Crystal	Symmetry	Functional	Magnetic moment [μB per atom]
PbPtBr₆ (lead platinum bromide)	I4̄	r²SCAN+rVV10	0.00
intermetallic MnRhIr	Imm2	DFT-r2SCAN	0.00
SrMo₂O₄ (strontium molybdenum oxide)	I4₁/amd	r²SCAN+U	0.00
Tl₃CrBrCl₄	C2	r²SCAN+U+rVV10	0.00
ordered IrGe₀.₂₅Si₀.₇₅	Pm	DFT-r2SCAN	0.00
Mn4FePt5	Pmmm	DFT-r2SCAN	0.00
sodium aluminum tetrafluoride (NaAlF₄)	Cmcm	r²SCAN0	0.00
intermetallic Zr₃Pt	Pm3̄n	DFT-r2SCAN	0.00
intermetallic MgPdHg	P3̄m1	DFT-r2SCAN	0.00
K2LiAlP2	P-4m2	HSEsol	0.00
Sc₄Ir₁₁B₅ (scandium iridium boride)	P4/m	DFT-PBE	0.00
Ru4Pt4Sb	I41/amd	DFT-r2SCAN	0.00
CsKSn₂I₆ (cesium potassium tin iodide)	Cm	r²SCAN+rVV10	0.00
CeCo₅P₃ (cerium cobalt phosphide)	P4/mmm	DFT-r2SCAN	0.68
ordered Mg₀.₂₅Cd₀.₇₅	R3̄m	DFT-r2SCAN	0.00
LiNi₂TeO₆	P1	DFT-r2SCAN	0.00
KAu₂I₃ (potassium gold iodide)	C2/m	r²SCAN+rVV10	0.00
intermetallic MnCo₄Al₃	Im3̄m	DFT-r2SCAN	0.54
MgV₂O₃ (magnesium vanadium oxide)	C2/m	r²SCAN+rVV10	0.00
NaMnF3	R3	DFT-r2SCAN	0.75
Hf₃TiNi₂Si₄ (hafnium titanium nickel silicide)	Cm	DFT-r2SCAN	0.00
intermetallic HfCo₅	F4̄3m	DFT-r2SCAN	1.29
intermetallic Ca₂Au₂In	P4/mbm	DFT-r2SCAN	0.00
NaSiB₃	R3̄m	DFT-PBE	0.00